First-principles data

Within rev-vdW-DF2, CHOH adsorbed on ethylbenzene-precovered Mo(110) (1.7 PhEt/nm²) (1.75 nm² cell, PhEt: ethylbenzene) (remark: this method missed its lab check on clean surfaces; an adsorbed state may be short-lived; the search may have missed a lower arrangement of the layer; the clean surface's cell may differ in width) is found to have a ΔE$_{ads}$ relative to the clean surface (positive = weaker adsorption) of 0.11 eV. Within rev-vdW-DF2, atomic N adsorbed on Ru(0001) precovered with 1.3 PhEt per nm² (1.59 nm² cell, PhEt: ethylbenzene) (remark: this method missed its lab check on clean surfaces; the clean surface's cell may differ in width) is found to have a ΔE$_{ads}$ relative to the clean surface (positive = weaker adsorption) of -0.02 eV. SiCl adsorbed on Si-terminated tetragonal MoSi2(112) precovered with 4.8 Si per nm² (1.24 nm² cell) was studied in RPBE//rev-vdW-DF2 (remark: the same calculation in rev-vdW-DF2 missed its lab check on clean surfaces; the surface itself rearranges), where its ΔE$_{ads}$ relative to the clean surface (positive = weaker adsorption) equals -0.40 eV. NH$_{2}$ adsorbed on (111)-oriented rhodium after prior adsorption of 1.9 C₅H₅ groups per nm² (1.57 nm² cell) was studied in r2SCAN+rVV10//rev-vdW-DF2 (remark: the same calculation in rev-vdW-DF2 missed its lab check on clean surfaces; the slab's lower magnetic state isn't used; the clean surface's cell may differ in width), where its ΔE$_{ads}$ relative to the clean surface (positive = weaker adsorption) equals 0.17 eV. Al(C2H5)3 adsorbed on Al-terminated RuAl(100) precovered with 2.5 acac per nm² (1.61 nm² cell, acac: acetylacetonate) was studied in RPBE//rev-vdW-DF2 (remark: the same calculation in rev-vdW-DF2 missed its lab check on clean surfaces; the clean surface's cell may differ in width), where its ΔE$_{ads}$ relative to the clean surface (positive = weaker adsorption) equals 1.79 eV. Ni(acac)2 adsorbed on Ni/Si-terminated NiSi(111) precovered with 2.6 Si per nm² (1.54 nm² cell, acac: acetylacetonate) was studied in r2SCAN+rVV10//rev-vdW-DF2 (remark: the same calculation in rev-vdW-DF2 missed its lab check on clean surfaces; it binds differently on the clean surface), where its ΔE$_{ads}$ relative to the clean surface (positive = weaker adsorption) equals 0.48 eV. Within optB88-vdW//rev-vdW-DF2, Ir(EtCp)(cod) adsorbed on Ir(111) precovered with 0.6 (EtCp) per nm² (1.61 nm² cell, cod: 1,5-cyclooctadiene) (remark: the same calculation in rev-vdW-DF2 missed its lab check on clean surfaces; it binds differently on the clean surface) is found to have a ΔE$_{ads}$ relative to the clean surface (positive = weaker adsorption) of -0.03 eV. Within optB88-vdW//rev-vdW-DF2, Cu(acac)2 adsorbed on Al-terminated θ-CuAl2(001) precovered with 10.9 O per nm² (1.83 nm² cell, acac: acetylacetonate) (remark: the same calculation in rev-vdW-DF2 missed its lab check on clean surfaces; the surface itself rearranges; the layer rearranges into a lower form than its reference; an adsorbed state may be short-lived; it may split as it lands; a bond is so stretched that an adsorbate may be little more than its pieces; it binds differently on the clean surface) is found to have a ΔE$_{ads}$ relative to the clean surface (positive = weaker adsorption) of 0.03 eV. Within r2SCAN+rVV10//rev-vdW-DF2, Al(CH$_{3}$)$_{2}$ adsorbed on the Cp-precovered, Al/Ni-terminated NiAl(110) surface (2.4 Cp/nm²) (1.64 nm² cell) (remark: the same calculation in rev-vdW-DF2 missed its lab check on clean surfaces; the search may have missed a lower arrangement of the layer; the clean surface's cell may differ in width) is found to have a ΔE$_{ads}$ relative to the clean surface (positive = weaker adsorption) of -0.04 eV.